{"formula": "tetragonal ZrSiS4", "sg": "I4_1/a, No. 88", "xc": "MGGAC", "mean electron effective mass [electron masses]": 0.58}
{"formula": "Cd2GeSe4", "sg": "I-42m", "xc": "TASK", "mean electron effective mass [electron masses]": 0.27}
{"formula": "rhombohedral PbZn3S4", "sg": "R3m, No. 160", "case": "constrained to the PbZn3Se4 lattice", "xc": "DFT-r2SCAN", "mean electron effective mass [electron masses]": 0.86}
{"formula": "monoclinic Al2Ga2S5Se", "sg": "C2, No. 5", "xc": "DFT-PBEsol", "mean electron effective mass [electron masses]": 0.43}
{"formula": "orthorhombic C2H6Cl5TaTe", "sg": "Cmc2_1, No. 36", "xc": "r²SCAN+D3(BJ)", "remark": "doubtful", "mean electron effective mass [electron masses]": 5.15}
{"formula": "triclinic SnTeS4", "sg": "P-1, No. 2", "case": "biaxial ε_∥ = +1%, (100) plane", "xc": "rev-vdW-DF2", "mean electron effective mass [electron masses]": 0.56}
{"formula": "monoclinic KGaS2", "sg": "C2, No. 5", "xc": "DFT-PBEsol", "mean electron effective mass [electron masses]": 0.35}
{"formula": "CsCl-type SrTe", "case": "pressurized to 1 GPa", "xc": "rMGGAC", "mean electron effective mass [electron masses]": 0.39}
{"formula": "tetragonal MgC2", "sg": "P4_2/mnm, No. 136", "case": "biaxial ε_∥ = -1.5%, (100) plane", "xc": "DFT-r2SCAN", "mean electron effective mass [electron masses]": 0.43}
{"formula": "dimorphite (As4S3)", "case": "biaxial ε_∥ = +1%, (001) plane", "xc": "mBEEF", "mean electron effective mass [electron masses]": 1.28}
{"formula": "orthorhombic CuAlSTe", "sg": "I2_12_12_1, No. 24", "xc": "WC", "mean electron effective mass [electron masses]": 0.21}
{"formula": "triclinic C9H11ClN2O", "sg": "P-1, No. 2", "case": "pressurized to 1.5 GPa", "xc": "r²SCAN+D4", "remark": "doubtful: the cell may not be fully relaxed", "mean electron effective mass [electron masses]": 4.83}
{"formula": "monoclinic MgIn2SeSTe2", "sg": "Pc, No. 7", "xc": "DFT-PBEsol", "mean electron effective mass [electron masses]": 0.14}
{"formula": "tetragonal C5H12Se4", "sg": "I-4, No. 82", "xc": "v2-sregTM", "remark": "doubtful", "mean electron effective mass [electron masses]": 1.21}
{"formula": "BeAg2GeTe3S", "sg": "P1", "xc": "rSCAN", "mean electron effective mass [electron masses]": 0.30}
{"formula": "tetragonal MgPb2ZnSe4", "sg": "I-4, No. 82", "xc": "DFT-r2SCAN", "mean electron effective mass [electron masses]": 0.47}
{"formula": "wurtzite ZnTe", "case": "biaxial ε_∥ = +3%, (11-20) plane", "xc": "TASK", "mean electron effective mass [electron masses]": 0.14, "experiment": "unstrained ZnTe (F-43m): electron mass 0.124 m_e (conduction band edge)"}
{"formula": "monoclinic BaSrTl4Se4", "sg": "P2/m, No. 10", "case": "constrained to the BaSrTl4S4 lattice", "xc": "rVV10", "mean electron effective mass [electron masses]": 0.40}
{"formula": "orthorhombic GaAlBP3", "sg": "Imm2, No. 44", "xc": "BLYP", "mean electron effective mass [electron masses]": 0.38}
{"formula": "InGaCl6", "sg": "C2", "xc": "vdW-DF2", "mean electron effective mass [electron masses]": 0.52}
{"formula": "monoclinic Sr2SiS4", "sg": "P2_1/m, No. 11", "xc": "DFT-r2SCAN", "mean electron effective mass [electron masses]": 0.93}
{"formula": "orthorhombic GaVO4", "sg": "Cmcm, No. 63", "case": "constrained to the AlVO4 lattice", "xc": "DFT-HSE06", "remark": "doubtful", "mean electron effective mass [electron masses]": 2.55}
{"formula": "open-framework Si (Si24)", "sg": "Cmcm, No. 63", "xc": "DFT-PBEsol", "mean electron effective mass [electron masses]": 0.27, "experiment": "Si (phase not stated): electron mass 0.19 m_e (light electrons (smaller of two masses))"}
{"formula": "LaSH", "sg": "P-6m2", "case": "at 6 GPa", "xc": "DFT (LDA)", "mean electron effective mass [electron masses]": 0.34}
{"formula": "rhombohedral LiCa2AgCl6", "sg": "R3, No. 146", "xc": "LDA (VWN)", "mean electron effective mass [electron masses]": 0.48}
{"formula": "triclinic C16H22Br6F2N2Pb", "sg": "P-1, No. 2", "xc": "DFT (LDA)", "mean electron effective mass [electron masses]": 2.12}
{"formula": "rhombohedral Na4BaAs2", "sg": "R-3m, No. 166", "case": "biaxial ε_∥ = +2%, (10-10) plane", "xc": "DFT-r2SCAN", "mean electron effective mass [electron masses]": 0.13}
{"formula": "cubic ordered Ga0.25Al0.75N", "sg": "P-43m, No. 215", "xc": "GLLB-SC", "mean electron effective mass [electron masses]": 0.30}
{"formula": "NaLiZnS2", "sg": "P3m1", "case": "on the lattice of NaLiZnSe2", "xc": "DFT-PBEsol", "mean electron effective mass [electron masses]": 0.19}
{"formula": "orthorhombic Cs4Au2AsP", "sg": "Amm2, No. 38", "xc": "DFT-r2SCAN", "mean electron effective mass [electron masses]": 0.42}
{"formula": "Al2AsSb", "sg": "R3m", "xc": "DFT (LDA)", "mean electron effective mass [electron masses]": 0.11}
{"formula": "tetragonal LiSr2AuO4", "sg": "P4/mmm, No. 123", "case": "biaxial ε_∥ = -1%, (001) plane", "xc": "TASK", "mean electron effective mass [electron masses]": 1.50}